DFT results

## As₂Se₃ in non-crystalline form, reaction As-As + HF → As-F + H-As of one molecule with one As-As bond, at one typical 2.51 Å bond, attacked As bonded to 2 Se and 1 As, leaving As bonded to 2 Se and 1 As at 94° and 101° to the bond
r²SCAN+rVV10 results
remark: a learned potential made the glass
zero-point correction to the energy of the molecule beside the bond before it reacts (relative to the free gas and the empty glass): 0.05 eV
zero-point correction to the reaction energy (from the free gas and the empty glass): 0.01 eV